Crystal; Space group; System; Theory; Result
Hf4CoAg; P4/mmm; (110) surface, 8.9 Å film; DFT-PBEsol; "average DOS within approximately ±0.2 eV of the Fermi level 0.866 states/eV per atom; largest atomic spin magnetic moment 0.000 Bohr magnetons"
TiTa₆Nb₂(101̄0) slab; No. 164; t_film = 8.0 Å; DFT (r2SCAN); vacuum work function 3.9 eV
TaPd₉Zn₂; No. 123; neutral Ta-on-Zn antisite (Ta_Zn), 48-atom supercell, referenced to the pure elements; SevenNet-0 (machine-learned potential); E_form -0.7 eV
La₃CuAl₃Si₂; No. 157; Ga atom occupying a Si lattice site (Ga_Si), substitution level 1/6; hybrid DFT (HSE06); ΔE_sub 0.2 eV